Q: What does DFT (PBEsol) give for tetragonal InSn$_2$(001) surface [I4/mmm, No. 139] (22.1 Å film)?
A: The work function φ is 4.10 eV.

Q: What does rVV10 give for the (1 1 1) face of Cs2WBr6 [Fm-3m] (12.2-Å-thick slab)?
A: The work function φ is 4.10 eV.

Q: What does DFT (r2SCAN) give for the (100) surface of EuC2 [I4/mmm] (9.5 Å film)?
A: The work function φ is 3.24 eV.

Q: What does HSEsol give for monoclinic Sr$_3$Pt$_4$Ge$_2$(110) surface [C2/m, No. 12] (7.9 Å film)?
A: The work function φ is 3.21 eV.